[DFT-r2SCAN] rhombohedral In7As4Sb3 in #160 (remark: without LO-TO splitting): highest phonon wavenumber at q = 0 (without LO–TO splitting) = 215 cm^-1